Calculated properties

PBEsol ΔSCF on HSE06 geometries run on model 3 of the SiO2/Si(001) interface, Si atom (bonded to 2 O at 1.65 to 1.66 Å and 2 Si at 2.31 to 2.35 Å; 0.7 Å from the defect's centre; 0.9 Å into the Si from the interface) at a regular Si-Si bond with added F (charge -1; 0.4 Å into the Si from the interface) in a stack (remark: atoms' shifts narrowly missed their lab check; one small model of the interface; the passivant doesn't stay bonded at the defect; the named bond stays whole, and another breaks; the frozen core made Si's shifts 12% too large in test molecules) finished: Si 2p XPS chemical shift from the mean binding energy inside the defect-free silicon = 1.21 eV, silicon 2p chemical shift excluding final-state screening, referred to the average photoemission line inside the Si without the defect = 0.54 eV, screening contribution to the Si 2p binding-energy shift with respect to the average inside the silicon without the defect = 0.67 eV